Q: What does LDA give for Ag3Al (Imm2, orthorhombic)?
A: The density of states within about 0.2 eV of the Fermi energy is 0.274 states/eV per atom and the Fermi velocity averaged over the Fermi surface is 10.33 10⁵ m/s.

Task: estimate the r²SCAN result for Sr2Ir2GaGe (P4mm).
Answer: density of states within about 0.2 eV of the Fermi energy 0.484 states/eV per atom

Q: What does LDA (VWN) give for CoPdSi (F-43m, cubic) (in the unit cell of IrPdSi)?
A: The density of states within about 0.2 eV of the Fermi energy is 0.751 states/eV per atom, the Fermi velocity averaged over the Fermi surface is 3.756 10⁵ m/s and the highest spin moment of any atom is 0.000 μB.

Q: What does vdW-DF3-opt1 give for ZrCdZn2 (F-43m)?
A: The density of states within about 0.2 eV of the Fermi energy is 0.386 states/eV per atom and the Fermi velocity averaged over the Fermi surface is 4.675 10⁵ m/s.

Task: estimate the r²SCAN result for Ru3Mo3N4 (P4mm, tetragonal) (in the unit cell of Nb3Mo3N4).
Answer: density of states within about 0.2 eV of the Fermi energy 0.692 states/eV per atom, spin polarization near EF -24.98 % and highest spin moment of any atom 0.946 μB

Q: What does LDA (VWN) give for La5Si (Cmmm, orthorhombic)?
A: The density of states within about 0.2 eV of the Fermi energy is 1.329 states/eV per atom.

Q: What does r²SCAN give for Ta5Ru3 (P4/mmm, tetragonal) (remark: doubtful: the average over energy may be far from the value at the Fermi level itself, and can even change the other way)?
A: The density of states within about 0.2 eV of the Fermi energy is 1.063 states/eV per atom.

Task: estimate the optB88-vdW result for MgHfRh4Zn2 (P4/mmm, tetragonal).
Answer: density of states within about 0.2 eV of the Fermi energy 0.359 states/eV per atom